Simulation summary

oxygen vacancy with incorporated hydrogen near the interface between amorphous Al2O3 and the amorphous InGaZn4O7 beneath it, 0.1 Å into the amorphous Al2O3 from interface 1 | DFT (r2SCAN) (remark: one site in one model; shallow levels aren't counted; the passivant doesn't stay bonded at the defect; a nearby site is lower; a lower state of another sort isn't counted; includes a wider rearrangement of the stack) | stable charge state at the a-InGaZn4O7 VBM 3 e | defect charge state with the Fermi level at the conduction band edge of amorphous InGaZn4O7 1 e
N_O + H near the interface of amorphous HfO2 on amorphous InGaZn4O7, 6.7 Å into the amorphous InGaZn4O7 from interface 1 | TASK (remark: one site in one model; shallow levels aren't counted; the passivant doesn't stay bonded at the defect; includes a wider rearrangement of the stack; its depth differs with its charge) | stable charge state at the a-InGaZn4O7 VBM 4 e | defect charge state with the Fermi level at the conduction band edge of amorphous InGaZn4O7 0.00 e